First-principles data

Q: What does HSE06 hybrid DFT give for zinc tungstate (space group No. 13)?
A: The lattice thermal conductivity in its best direction at 300 K by the Boltzmann equation in HSE06 is 5.53 W/(m K).

Q: What does HSE06 hybrid DFT give for rhombohedral aluminum carbide?
A: The lattice thermal conductivity in its best direction at 300 K by the Boltzmann equation in HSE06 is 29.58 W/(m K) and the rise in the lattice thermal conductivity in HSE06 at 300 K with one isotope of each element is 0.2 %.

Q: What does HSE06 hybrid DFT give for InMg$_2$BiN$_4$ (space group No. 31)?
A: The lattice thermal conductivity in its best direction at 300 K by the Boltzmann equation in HSE06 is 58.66 W/(m K).

Task: estimate the HSE06 hybrid DFT result for Pt$_3$MgO$_6$ (space group No. 65).
Answer: lattice thermal conductivity in its best direction at 300 K by the Boltzmann equation in HSE06 44.28 W/(m K)